{"formula": "hexagonal GeSb4Te7", "xc": "DFT-HSE06", "computed bandgap [eV]": 0.40, "experiment": "GeSb4Te7 (amorphous): optical gap 0.5 eV (film, optical transmission)"}